wurtzite beryllium monoxide (space group P6_3mc, #186), B-on-O substitution (B(O)), charge -3 by r2SCAN -> displacement of B from the lattice site 0.23 Å